At the WC level, indium monoantimonide-IV in Cmcm (+2.4% axial strain in the [001] direction) shows a density of electronic states g(E) within roughly 0.4 eV on either side of the Fermi level of 0.380 states/eV per atom.
According to DFT-r2SCAN, NaAgMgSiTe4 in I-4 has a lowest optical-branch frequency at the BZ center (negative for an imaginary mode) of 26.92 cm^-1.
At the DFT-HSE06 level, AgAlSnS₄ in I-4 shows a calculated minimum direct energy gap of 2.898 eV.
According to DFT-PBEsol, BaYPd2Al4 in Amm2 has an electron-phonon resistivity at 300 K of 54.8 μΩ·cm.
According to DFT-PBEsol, SnSi₃ in Cm (-1.5% (001) biaxial strain) has a lowest optical-branch frequency at the BZ center (negative for an imaginary mode) of 47.27 cm^-1.
At the r²SCAN+rVV10 level, Mn2FeIn in F-43m (remark: not the ground state) shows an average volume per atom of 15.4 Å³/atom.
At the DFT-PBEsol level, barium monosulfide in P6₃/mmc shows a formation energy of -2.10 eV/atom. When BaS (Fm-3m) is measured, the formation enthalpy is -460 kJ/mol, or -2.384 eV/atom (298 K).
At the DFT-HSE06 level, AuSn2In in I-4m2 shows an average volume per atom of 24.0 Å³/atom.